Crystal, Space group, System, Method, Remark, Result
Fr2CuAgS4, "Amm2, orthorhombic", -, GGA-PBEsol, -, bulk elastic modulus 17 GPa
CaSc2O4, "Fd-3m, cubic", -, GGA-PBEsol, -, hole conductivity effective mass (directional harmonic mean) 1.516 m_0; G_Hill 50.77 GPa; Young's modulus (Voigt–Reuss–Hill average) 136.3 GPa; elastic modulus C11 181.6 GPa; elastic modulus C12 124.8 GPa; elastic modulus C44 74.93 GPa
HfPd6Zn, "P4/mmm, tetragonal", -, PET-OMat-S (machine-learned potential), -, softest optical mode frequency at q = 0 (negative if unstable) 92.58 cm⁻¹
Tl2Cu6Se3S, "Cm, monoclinic", -, PET-OMat-S (machine-learned potential), doubtful: the cell and its end members may not have kept one structure, TlCu3Se2–TlCu3S2 mixing energy (C2/m endmembers as reference) 5.084 meV atom⁻¹
ZrW2S5Se, "Cm, monoclinic", at 3 GPa, SCAN+rVV10, -, mean atomic volume 19 Å³/atom
Ba3SnS4, "Pmm2, orthorhombic", at 6 GPa, HSE06 hybrid DFT, -, mean atomic volume 27 Å³/atom
NbAg2Cu, "P4/mmm, tetragonal", on the lattice of NbRu2Cu, PBEsol+SOC, "doubtful: a missing or small moment may come from starting with too little spin, or none", density of states within about 0.2 eV of the Fermi energy 1.724 states/eV per atom
AgTl2GaF6, "P-3m1, trigonal", -, r2SCAN meta-GGA, without LO-TO splitting, highest phonon wavenumber at q = 0 (without LO–TO splitting) 506 cm⁻¹